Calculated properties

compound & case & functional & remark & result \\
\hline
amorphous indium gallium zinc oxide with an atomic ratio of In:Ga:Zn = 2:1:3 & hydroxyl's H at an O vacancy holding two H (charge +2) & LAK on r2SCAN geometries & such values missed their lab check, which had only other elements; a learned potential made the glass; some sites include a lasting rearrangement of the glass & ²H C_Q magnitude (mean of 7 sites) 0.213 MHz; smallest absolute ²H quadrupole coupling constant C_Q among 7 sites 0.114 MHz; ²H C_Q magnitude (max. of 7 sites) 0.301 MHz; 1σ variation over 7 sites in the unsigned ²H NMR quadrupolar coupling C_Q 0.068 MHz \\
amorphous indium gallium zinc oxide with an atomic ratio of In:Ga:Zn = 5:1:6 & H on metal at an O vacancy holding one H (charge -1; with two electrons trapped on metals) & LAK on r2SCAN geometries & such values missed their lab check, which had only other elements; a learned potential made the glass; most sites may ionize in a larger cell; some sites aren't minima in HSE06; some sites include a lasting rearrangement of the glass; most sites are probably less stable than at charge +1 & ²H C_Q magnitude (mean of 28 sites) 0.062 MHz; smallest absolute ²H quadrupole coupling constant C_Q among 28 sites 0.038 MHz; ²H C_Q magnitude (max. of 28 sites) 0.098 MHz; 1σ variation over 28 sites in the unsigned ²H NMR quadrupolar coupling C_Q 0.017 MHz; size of the quadrupole coupling C_Q of ²H, mean over the 3 sites where it's bonded to 2 In 0.055 MHz; size of the quadrupole coupling C_Q of ²H, mean over the 3 sites where it's bonded to 1 In and 1 Ga 0.073 MHz \\
amorphous In2O3 (a-In2O3) & H on metal at an O vacancy holding two H (charge +2) & HSE06 on r2SCAN geometries & such values missed their lab check, which had only other elements; a learned potential made the glass & ²H C_Q magnitude (mean of 7 sites) 0.044 MHz; smallest absolute ²H quadrupole coupling constant C_Q among 7 sites 0.031 MHz; ²H C_Q magnitude (max. of 7 sites) 0.054 MHz; 1σ variation over 7 sites in the unsigned ²H NMR quadrupolar coupling C_Q 0.009 MHz \\